First-principles data

At the r2SCAN level, Sn2Ge9Pb [P3m1] shows a theoretical density of 5.774 g/cm³, an average nearest-neighbor distance of 2.530 Å, a cell parameter a of 4.199 Å, a lattice constant c of 20.68 Å and a mean bond length between the Pb site and its 4 nearest neighbours of 2.676 Å.
According to r2SCAN, GeHf₃C₃Sn [Amm2, No. 38] has a theoretical density of 8.550 g/cm³, an average nearest-neighbor distance of 2.223 Å, a cell parameter a of 3.558 Å, a length of lattice vector b of 7.636 Å, a lattice constant c of 10.90 Å and a mean first-shell distance at the Hf site of 2.174 Å.
According to r2SCAN, AgAlGeSe₄ [I4̄, No. 82] has a theoretical density of 4.877 g/cm³, an average nearest-neighbor distance of 2.423 Å, a cell parameter a of 5.853 Å, a lattice constant c of 10.40 Å and a mean bond length between the Al site and its 4 nearest neighbours of 2.409 Å.
At the HSE06+D3 level, tetragonal BiOCl [P4/nmm] shows a theoretical density of 7.672 g/cm³, an average nearest-neighbor distance of 2.553 Å, a cell parameter a of 3.867 Å, a lattice constant c of 7.540 Å and a mean bond length between the Bi site and its 4 nearest neighbours of 2.305 Å. Experiment gives it a density of 7.72 g/cm³ (288 K) and a = 3.883, c = 7.347 Å (tetragonal).
According to r2SCAN, Al2ScSn [P4/mmm] has a theoretical density of 4.712 g/cm³, an average nearest-neighbor distance of 3.003 Å, a cell parameter a of 4.253 Å, a lattice constant c of 4.240 Å and a mean bond length between the Al site and its 12 nearest neighbours of 3.004 Å.
At the r2SCAN level, PdPtNiSi₃ [R3m, No. 160] shows a theoretical density of 8.321 g/cm³, an average nearest-neighbor distance of 2.325 Å, a cell parameter a of 3.647 Å, a lattice constant c of 23.10 Å and a mean bond length between the Pd site and its 8 nearest neighbours of 2.627 Å.
At the r2SCAN level, Y₂Ag₂Te₃Se [Cm, No. 8] shows a theoretical density of 6.221 g/cm³, an average nearest-neighbor distance of 2.842 Å, a cell parameter a of 9.787 Å, a length of lattice vector b of 10.25 Å, a lattice constant c of 4.553 Å and a cell angle beta (conventional cell) of 90.64 °.
According to r2SCAN, Na₃HCl₂ [P3̄m1, No. 164] has a theoretical density of 1.977 g/cm³, an average nearest-neighbor distance of 2.675 Å, a cell parameter a of 3.821 Å, a lattice constant c of 9.360 Å and a mean bond length between the Na site and its 6 nearest neighbours of 2.705 Å.
At the PBEsol level, SbInSe₂ [R3̄m, No. 166] shows a theoretical density of 6.268 g/cm³, an average nearest-neighbor distance of 2.938 Å, a cell parameter a of 4.162 Å, a lattice constant c of 20.90 Å and a mean bond length between the Sb site and its 6 nearest neighbours of 2.907 Å.
According to r2SCAN, IrRhZnAl [F4̄3m, No. 216] (biaxially strained by -0.8% in the (110) plane) has a theoretical density of 12.19 g/cm³, an average nearest-neighbor distance of 2.565 Å, a smallest first-neighbour distance of aluminum of 2.564 Å, a longest Al bond length in the first coordination shell of 2.592 Å and a strain perpendicular to the (110) plane of 0.590 %.
According to r2SCAN, Ag₂HfP₂ [P3̄m1, No. 164] has a theoretical density of 8.255 g/cm³, an average nearest-neighbor distance of 2.579 Å, a cell parameter a of 3.970 Å, a lattice constant c of 6.724 Å and a mean bond length between the Ag site and its 4 nearest neighbours of 2.614 Å.
At the r2SCAN level, LuWF6 [Fm-3m] shows a theoretical density of 5.424 g/cm³, an average nearest-neighbor distance of 2.050 Å, a cell parameter a of 8.335 Å and a mean bond length between the Lu site and its 6 nearest neighbours of 2.128 Å.